DFT results

At the r2SCAN level, an O atom (neighbours Zn at 1.98 Å (which has 4 O), In at 2.14 Å (5 O), In at 2.15 Å (5 O), In at 2.22 Å (5 O); 2.43 Å from the defect) at an O vacancy holding one H (charge +1; as H on metal; the missing O was bonded to 4 In; nearest metals In at 2.1 Å, In at 2.1 Å, In at 2.4 Å, In at 2.5 Å and In at 3.6 Å) in non-crystalline In-Zn oxide of metal composition In:Zn = 1:1 (remark: not checked against measurements; a learned potential made the glass; without the cell's charged background, about 0.2 eV higher per unit of positive charge; with the core hole its sign may differ) shows an initial-state contribution to the O 1s binding energy shift from the average over O atoms in the defect-free film of 0.09 eV and a change in the atom's initial-state O 1s binding energy on introducing the defect of 0.60 eV.

According to r2SCAN, an O atom (bonded to 1 In, 1 Ga and 1 Zn; 2.84 Å from the defect) at an O vacancy holding one H (charge -1; as H on metal; the missing O was bonded to 2 In, 1 Ga and 1 Zn; nearest metals In at 1.6 Å, In at 2.0 Å, Zn at 2.2 Å, Ga at 3.3 Å and Ga at 3.4 Å) in amorphous-phase InGaZnO4 (remark: not checked against measurements; a learned potential made the glass; metals trap two of the electrons, and in HSE06 such forms are almost never as stable as charge +1; without the cell's charged background, about 0.2 eV higher per unit of positive charge; with the core hole its sign may differ) has an initial-state contribution to the O 1s binding energy shift from the average over O atoms in the defect-free film of 0.09 eV and a change in the atom's initial-state O 1s binding energy on introducing the defect of 0.11 eV.

According to r2SCAN, an O atom (bonded to 1 In and 2 Ga; 3.91 Å from the defect) at interstitial H (charge +1; as a hydroxyl; nearest metals Zn at 2.2 Å, Zn at 2.4 Å, Ga at 2.4 Å, Zn at 2.5 Å and Zn at 2.5 Å) in amorphous 1:3:2 indium-gallium-zinc oxide (remark: not checked against measurements; a learned potential made the glass; without the cell's charged background, about 0.2 eV higher per unit of positive charge; with the core hole its sign may differ) has an initial-state contribution to the O 1s binding energy shift from the average over O atoms in the defect-free film of 0.11 eV and a change in the atom's initial-state O 1s binding energy on introducing the defect of 0.43 eV.

According to r2SCAN, an O atom (neighbours Ga at 1.88 Å (which has 4 O), In at 2.10 Å (4 O), In at 2.12 Å (5 O); 2.56 Å from the defect) at an O vacancy (charge +2; the missing O was bonded to 3 In; nearest metals In at 2.6 Å, In at 2.6 Å, In at 2.7 Å, In at 3.1 Å and In at 3.5 Å) in amorphous 3:1:1 indium-gallium-zinc oxide (remark: not checked against measurements; a learned potential made the glass; without the cell's charged background, about 0.2 eV higher per unit of positive charge; with the core hole its sign may differ) has an initial-state contribution to the O 1s binding energy shift from the average over O atoms in the defect-free film of 0.76 eV and a change in the atom's initial-state O 1s binding energy on introducing the defect of 0.70 eV.

According to r2SCAN, an O atom (bonded to 3 Zn; 3.50 Å from the defect) at an O vacancy holding one H (charge -1; as H on metal; the missing O was bonded to 4 Zn; nearest metals Zn at 1.3 Å, Zn at 1.7 Å, Zn at 1.7 Å, Zn at 2.8 Å and In at 3.3 Å) in non-crystalline In-Zn oxide of metal composition In:Zn = 1:3 (remark: not checked against measurements; a learned potential made the glass; it may ionize in a larger cell; metals trap two of the electrons, and in HSE06 such forms are almost never as stable as charge +1; includes a lasting rearrangement of the glass; without the cell's charged background, about 0.2 eV higher per unit of positive charge; with the core hole its sign may differ) has an initial-state contribution to the O 1s binding energy shift from the average over O atoms in the defect-free film of -0.40 eV and a change in the atom's initial-state O 1s binding energy on introducing the defect of 0.09 eV.

According to r2SCAN, an O atom (bonded to 3 In and 1 Ga; 3.02 Å from the defect) at interstitial H (charge +1; as a hydroxyl; nearest metals Ga at 2.4 Å, Zn at 2.7 Å, In at 2.7 Å, Ga at 2.8 Å and In at 3.0 Å) in amorphous 1:2:1 indium-gallium-zinc oxide (remark: not checked against measurements; a learned potential made the glass; without the cell's charged background, about 0.2 eV higher per unit of positive charge; with the core hole its sign may differ) has an initial-state contribution to the O 1s binding energy shift from the average over O atoms in the defect-free film of -0.05 eV and a change in the atom's initial-state O 1s binding energy on introducing the defect of 0.10 eV.

At the r2SCAN level, an O atom (bonded to 3 In; 3.54 Å from the defect) at an O vacancy holding one H (charge -1; as H on metal; the missing O was bonded to 3 In and 1 Zn; nearest metals Zn at 1.9 Å, In at 2.2 Å, In at 2.6 Å, In at 3.1 Å and Zn at 3.7 Å) in amorphous 1:1:2 indium-gallium-zinc oxide (remark: not checked against measurements; a learned potential made the glass; metals trap two of the electrons, and in HSE06 such forms are almost never as stable as charge +1; includes a lasting rearrangement of the glass; without the cell's charged background, about 0.2 eV higher per unit of positive charge; with the core hole its sign may differ) shows an initial-state contribution to the O 1s binding energy shift from the average over O atoms in the defect-free film of -0.35 eV and a change in the atom's initial-state O 1s binding energy on introducing the defect of -0.08 eV.

According to r2SCAN, an O atom (bonded to 3 In and 1 Zn; 2.50 Å from the defect) at an O vacancy (charge +2; the missing O was bonded to 4 In; nearest metals In at 2.1 Å, In at 2.2 Å, In at 2.3 Å, In at 2.3 Å and In at 3.4 Å) in non-crystalline In-Zn oxide of metal composition In:Zn = 5:1 (remark: not checked against measurements; a learned potential made the glass; includes a lasting rearrangement of the glass; without the cell's charged background, about 0.2 eV higher per unit of positive charge; with the core hole its sign may differ) has an initial-state contribution to the O 1s binding energy shift from the average over O atoms in the defect-free film of 0.04 eV and a change in the atom's initial-state O 1s binding energy on introducing the defect of 0.25 eV.

At the r2SCAN level, an O atom (bonded to 2 In and 2 Zn; 2.98 Å from the defect) at an O vacancy (charge +2; the missing O was bonded to 3 In and 1 Zn; nearest metals In at 2.4 Å, In at 2.5 Å, Zn at 2.7 Å, In at 2.9 Å and Zn at 3.1 Å) in amorphous 5:1:6 indium-gallium-zinc oxide (remark: not checked against measurements; a learned potential made the glass; without the cell's charged background, about 0.2 eV higher per unit of positive charge; with the core hole its sign may differ) shows an initial-state contribution to the O 1s binding energy shift from the average over O atoms in the defect-free film of 0.42 eV and a change in the atom's initial-state O 1s binding energy on introducing the defect of 0.26 eV.

According to r2SCAN, an O atom (bonded to 2 In and 1 Ga; to 3 In and 1 Ga without the defect; 2.80 Å from the defect) at an O vacancy holding two H (charge 0; as two H on metals; the missing O was bonded to 2 In, 1 Ga and 1 Zn; nearest metals Ga at 2.0 Å, In at 2.4 Å, Zn at 2.4 Å, In at 2.5 Å and In at 3.2 Å) in amorphous 4:1:1 indium-gallium-zinc oxide (remark: not checked against measurements; a learned potential made the glass; with the core hole its sign may differ) has an initial-state contribution to the O 1s binding energy shift from the average over O atoms in the defect-free film of -0.23 eV and a change in the atom's initial-state O 1s binding energy on introducing the defect of -0.12 eV.

At the r2SCAN level, an O atom (bonded to 4 Zn; 3.60 Å from the defect) at an O vacancy holding two H (charge +2; as one H on metal and a hydroxyl; the missing O was bonded to 1 In and 3 Zn; nearest metals Zn at 1.9 Å, Zn at 2.2 Å, In at 2.3 Å, Zn at 2.8 Å and Zn at 3.1 Å) in non-crystalline In-Zn oxide of metal composition In:Zn = 1:5 (remark: not checked against measurements; a learned potential made the glass; without the cell's charged background, about 0.2 eV higher per unit of positive charge; with the core hole its sign may differ) shows an initial-state contribution to the O 1s binding energy shift from the average over O atoms in the defect-free film of 0.15 eV and a change in the atom's initial-state O 1s binding energy on introducing the defect of 0.14 eV.

At the r2SCAN level, an O atom (bonded to 4 In; 2.47 Å from the defect) at interstitial H (charge +1; as a hydroxyl; nearest metals In at 2.4 Å, In at 2.7 Å, In at 2.8 Å, In at 2.9 Å and In at 3.3 Å) in amorphous In-Zn oxide (In:Zn = 2:1) (remark: not checked against measurements; a learned potential made the glass; without the cell's charged background, about 0.2 eV higher per unit of positive charge; with the core hole its sign may differ) shows an initial-state contribution to the O 1s binding energy shift from the average over O atoms in the defect-free film of -0.06 eV and a change in the atom's initial-state O 1s binding energy on introducing the defect of -0.06 eV.

At the r2SCAN level, an O atom (bonded to 1 Ga and 3 Zn; 3.57 Å from the defect) at interstitial H (charge -1; as a hydroxyl; nearest metals In at 2.7 Å, In at 2.8 Å, In at 2.8 Å, Ga at 2.9 Å and Zn at 3.3 Å) in amorphous 3:1:2 indium-gallium-zinc oxide (remark: not checked against measurements; a learned potential made the glass; it may ionize in a larger cell; metals trap two of the electrons, and in HSE06 such forms are almost never as stable as charge +1; without the cell's charged background, about 0.2 eV higher per unit of positive charge; with the core hole its sign may differ) shows an initial-state contribution to the O 1s binding energy shift from the average over O atoms in the defect-free film of 0.46 eV and a change in the atom's initial-state O 1s binding energy on introducing the defect of -0.05 eV.

According to r2SCAN, an O atom (bonded to 4 Zn; 3.29 Å from the defect) at an O vacancy holding one H (charge -1; as H on metal; the missing O was bonded to 2 Ga and 2 Zn; nearest metals Zn at 1.9 Å, Ga at 2.1 Å, Ga at 2.1 Å, Zn at 2.2 Å and Zn at 3.2 Å) in non-crystalline Ga-Zn oxide of metal composition Ga:Zn = 1:1 (remark: not checked against measurements; a learned potential made the glass; metals trap two of the electrons, and in HSE06 such forms are almost never as stable as charge +1; without the cell's charged background, about 0.2 eV higher per unit of positive charge; with the core hole its sign may differ) has an initial-state contribution to the O 1s binding energy shift from the average over O atoms in the defect-free film of 0.03 eV and a change in the atom's initial-state O 1s binding energy on introducing the defect of -0.08 eV.

According to r2SCAN, an O atom (bonded to 3 Ga; 2.64 Å from the defect) at an O vacancy holding one H (charge +1; as H on metal; the missing O was bonded to 3 Ga; nearest metals Ga at 1.9 Å, Ga at 2.1 Å, Ga at 2.3 Å, In at 3.0 Å and Ga at 3.4 Å) in amorphous In-Ga oxide (In:Ga = 1:5) (remark: not checked against measurements; a learned potential made the glass; without the cell's charged background, about 0.2 eV higher per unit of positive charge; with the core hole its sign may differ) has an initial-state contribution to the O 1s binding energy shift from the average over O atoms in the defect-free film of 0.25 eV and a change in the atom's initial-state O 1s binding energy on introducing the defect of 0.21 eV.

At the r2SCAN level, an O atom (bonded to 3 In and 1 Ga; 2.89 Å from the defect) at interstitial H (charge -1; as a hydroxyl; nearest metals Ga at 2.4 Å, In at 2.8 Å, In at 3.0 Å, In at 3.1 Å and In at 3.1 Å) in amorphous In-Ga-Zn oxide (In:Ga:Zn = 10:1:1) (remark: not checked against measurements; a learned potential made the glass; metals trap two of the electrons, and in HSE06 such forms are almost never as stable as charge +1; includes a lasting rearrangement of the glass; without the cell's charged background, about 0.2 eV higher per unit of positive charge; with the core hole its sign may differ) shows an initial-state contribution to the O 1s binding energy shift from the average over O atoms in the defect-free film of 0.40 eV and a change in the atom's initial-state O 1s binding energy on introducing the defect of -0.03 eV.

At the r2SCAN level, an O atom (bonded to 2 Ga and 1 Zn; 3.92 Å from the defect) at interstitial H (charge +1; as a hydroxyl; nearest metals Ga at 2.4 Å, Zn at 2.5 Å, Ga at 2.7 Å, Ga at 2.8 Å and Zn at 2.8 Å) in non-crystalline Ga-Zn oxide of metal composition Ga:Zn = 2:1 (remark: not checked against measurements; a learned potential made the glass; without the cell's charged background, about 0.2 eV higher per unit of positive charge; with the core hole its sign may differ) shows an initial-state contribution to the O 1s binding energy shift from the average over O atoms in the defect-free film of -0.35 eV and a change in the atom's initial-state O 1s binding energy on introducing the defect of 0.14 eV.

At the r2SCAN level, an O atom (bonded to 3 In and 1 Zn; 2.96 Å from the defect) (the higher in shift of 2 such) at an O vacancy holding one H (charge -1; as H on metal; the missing O was bonded to 1 Ga and 2 Zn; nearest metals In at 1.6 Å, In at 1.8 Å, Zn at 1.9 Å, Zn at 3.5 Å and In at 3.6 Å) in amorphous 5:1:3 indium-gallium-zinc oxide (remark: not checked against measurements; a learned potential made the glass; it may ionize in a larger cell; metals trap two of the electrons, and in HSE06 such forms are almost never as stable as charge +1; without the cell's charged background, about 0.2 eV higher per unit of positive charge; with the core hole its sign may differ) shows an initial-state contribution to the O 1s binding energy shift from the average over O atoms in the defect-free film of 0.17 eV and a change in the atom's initial-state O 1s binding energy on introducing the defect of 0.11 eV.

At the r2SCAN level, an O atom (bonded to 3 Ga; 3.11 Å from the defect) at an O vacancy (charge 0; the missing O was bonded to 3 Ga; nearest metals Ga at 1.1 Å, Ga at 1.7 Å, Ga at 2.6 Å, Ga at 3.1 Å and Ga at 3.5 Å) in amorphous-phase Ga2O3 (remark: not checked against measurements; a learned potential made the glass; with the core hole its sign may differ) shows an initial-state contribution to the O 1s binding energy shift from the average over O atoms in the defect-free film of 0.20 eV and a change in the atom's initial-state O 1s binding energy on introducing the defect of 0.07 eV.

According to r2SCAN, an O atom (bonded to 2 In, 1 Ga and 1 Zn; to 1 In, 1 Ga and 1 Zn without the defect; 4.00 Å from the defect) at interstitial H (charge -1; as a hydroxyl; nearest metals In at 2.6 Å, In at 2.7 Å, Zn at 2.8 Å, Ga at 2.8 Å and Zn at 3.2 Å) in amorphous 2:1:1 indium-gallium-zinc oxide (remark: not checked against measurements; a learned potential made the glass; it may ionize in a larger cell; metals trap two of the electrons, and in HSE06 such forms are almost never as stable as charge +1; without the cell's charged background, about 0.2 eV higher per unit of positive charge; with the core hole its sign may differ) has an initial-state contribution to the O 1s binding energy shift from the average over O atoms in the defect-free film of 0.77 eV and a change in the atom's initial-state O 1s binding energy on introducing the defect of 0.41 eV.

At the r2SCAN level, an O atom (bonded to 4 In; 3.50 Å from the defect) at interstitial H (charge -1; as a hydroxyl; nearest metals Zn at 2.4 Å, In at 2.7 Å, In at 2.8 Å, Ga at 2.9 Å and In at 3.1 Å) in amorphous 2:2:1 indium-gallium-zinc oxide (remark: not checked against measurements; a learned potential made the glass; metals trap two of the electrons, and in HSE06 such forms are almost never as stable as charge +1; without the cell's charged background, about 0.2 eV higher per unit of positive charge; with the core hole its sign may differ) shows an initial-state contribution to the O 1s binding energy shift from the average over O atoms in the defect-free film of -0.10 eV and a change in the atom's initial-state O 1s binding energy on introducing the defect of -0.20 eV.

According to r2SCAN, an O atom (bonded to 2 In, 1 Ga and 1 Zn; 3.23 Å from the defect) at interstitial H (charge +1; as a hydroxyl; nearest metals In at 2.5 Å, Zn at 2.7 Å, In at 2.8 Å, Ga at 2.9 Å and In at 3.1 Å) in amorphous 2:1:2 indium-gallium-zinc oxide (remark: not checked against measurements; a learned potential made the glass; without the cell's charged background, about 0.2 eV higher per unit of positive charge; with the core hole its sign may differ) has an initial-state contribution to the O 1s binding energy shift from the average over O atoms in the defect-free film of 0.12 eV and a change in the atom's initial-state O 1s binding energy on introducing the defect of 0.17 eV.

According to r2SCAN, an O atom (bonded to 2 In and 1 Zn; 3.96 Å from the defect) at an O vacancy holding two H (charge +2; as one H on metal and a hydroxyl; the missing O was bonded to 1 In, 1 Ga and 1 Zn; nearest metals Ga at 2.1 Å, Zn at 2.5 Å, In at 2.7 Å, Zn at 3.3 Å and Ga at 3.5 Å) in amorphous In-Ga-Zn oxide (In:Ga:Zn = 1:3:6) (remark: not checked against measurements; a learned potential made the glass; without the cell's charged background, about 0.2 eV higher per unit of positive charge; with the core hole its sign may differ) has an initial-state contribution to the O 1s binding energy shift from the average over O atoms in the defect-free film of -0.02 eV and a change in the atom's initial-state O 1s binding energy on introducing the defect of 0.42 eV.

According to r2SCAN, an O atom (bonded to 3 In; 2.57 Å from the defect) at interstitial H (charge -1; as a hydroxyl; nearest metals Ga at 2.4 Å, In at 2.5 Å, Ga at 2.6 Å, In at 2.6 Å and In at 2.7 Å) in non-crystalline In-Ga oxide of metal composition In:Ga = 2:1 (remark: not checked against measurements; a learned potential made the glass; metals trap two of the electrons, and in HSE06 such forms are almost never as stable as charge +1; without the cell's charged background, about 0.2 eV higher per unit of positive charge; with the core hole its sign may differ) has an initial-state contribution to the O 1s binding energy shift from the average over O atoms in the defect-free film of -0.51 eV and a change in the atom's initial-state O 1s binding energy on introducing the defect of 0.06 eV.

At the r2SCAN level, an O atom (bonded to 3 In; 3.10 Å from the defect) at an O vacancy holding two H (charge +2; as one H on metal and a hydroxyl; the missing O was bonded to 2 In and 2 Ga; nearest metals Ga at 2.0 Å, In at 2.2 Å, Ga at 2.2 Å, In at 2.7 Å and Ga at 3.4 Å) in non-crystalline In-Ga oxide of metal composition In:Ga = 3:1 (remark: not checked against measurements; a learned potential made the glass; without the cell's charged background, about 0.2 eV higher per unit of positive charge; with the core hole its sign may differ) shows an initial-state contribution to the O 1s binding energy shift from the average over O atoms in the defect-free film of 0.11 eV and a change in the atom's initial-state O 1s binding energy on introducing the defect of 0.19 eV.

According to r2SCAN, an O atom (bonded to 1 Ga and 3 Zn; 3.12 Å from the defect) at an O vacancy (charge 0; the missing O was bonded to 4 Zn; nearest metals Zn at 1.7 Å, Zn at 1.8 Å, Zn at 2.0 Å, Zn at 2.1 Å and Zn at 2.8 Å) in amorphous 1:1:4 indium-gallium-zinc oxide (remark: not checked against measurements; a learned potential made the glass; with the core hole its sign may differ) has an initial-state contribution to the O 1s binding energy shift from the average over O atoms in the defect-free film of -0.09 eV and a change in the atom's initial-state O 1s binding energy on introducing the defect of -0.01 eV.